Formula  Space group  Method  Result
hexagonal ScPtSn  No. 189  r2SCAN meta-GGA  mean Bader basin volume (Sc) 11.2 Å³; mean Bader basin volume (Pt) 26.4 Å³; mean Bader basin volume (Sn) 21.0 Å³
Ir3Ga5  P-4n2  r2SCAN meta-GGA  mean Bader charge (Ir) -1.02 e; mean Bader charge (Ga) 0.61 e
monoclinic Zn₂Al₂S₅  No. 4  r2SCAN shifted to the HSE06 gap  refractive index at long wavelengths 2.21; electronic permittivity 4.86; refractive index at 589 nm 2.28; birefringence at long wavelengths 0.017; birefringence at 589 nm 0.019; Abbe number 23
cubic ordered Ba₀.₈₇₅Ca₀.₁₂₅  No. 225  r2SCAN meta-GGA  field gradient Vzz (Ca) 0.13 ×10²¹ V/m²; field gradient's asymmetry (Ca) 0.00; quadrupole coupling size (Ca) 0.124 MHz; highest NQR line (Ca) 0.026 MHz